Simulation summary

When ordered TlBr$_{0.8}$I$_{0.2}$ (C2/m, monoclinic) (-1.5% (001) biaxial strain) is calculated with r2SCAN meta-GGA, the longest distance from Tl to its first shell of neighbours is 3.485 Å and the strain normal to the (001) plane is 1.859 %. We ran r2SCAN meta-GGA on YNi2Ge (P63/mmc) and found that its volume is 16 Å³/atom. We ran HSE06+D3 on C$_{6}$H$_{10}$F$_{6}$N$_{2}$Si (P2/c, monoclinic) (at 2 GPa) and found that its theoretical smallest direct gap is 5.388 eV. We ran optB88-vdW on Pb$_{2}$S$_{3}$ (P2$_{1}$/c, monoclinic) and found that its density of states within about 0.4 eV of the Fermi level is 0.280 states/eV per atom. We ran MACE-MPA-0 (machine-learned potential) on Sn$_{2}$In$_{7}$ (P$\bar{3}$1m, trigonal) and found that its volume is 27 Å³/atom. When Cr3Fe5 (Cmmm) is calculated with MEAM (force field), the bulk modulus is 177 GPa. When Cu$_{5}$AgNi$_{2}$ (Pmm2, orthorhombic) ([100] axis strained uniaxially by -1%) is calculated with HSE06 hybrid DFT, the theoretical band gap is 0.0 eV. When MoV$_{2}$Ge (Ama2, orthorhombic) (keeping the V$_{2}$MoSi lattice) is calculated with DFT-LDA, the density of states within about 0.2 eV of the Fermi level is 0.708 states/eV per atom. We ran TM on RbBrF (I4/mmm, tetragonal) and found that its formation energy is -2.0 eV/atom. We ran BEEF-vdW on ZnCu$_{2}$CdSc$_{4}$ (R$\bar{3}$m, rhombohedral) and found that its density of states within about 0.2 eV of the Fermi level is 0.958 states/eV per atom. We ran DFT-LDA on AlNaS$_{2}$ (R3m, rhombohedral) and found that its lowest optical phonon at the zone centre (negative if imaginary) is 96.95 cm⁻¹. We ran HSE06 hybrid DFT on pyrite-type PbO2 (Pa-3) (+2% uniaxial strain along [111]) and found that its theoretical band gap is 0.0 eV. As measured, unstrained PbO2 (β, P42/mnm) has an optical gap of 1.7 eV.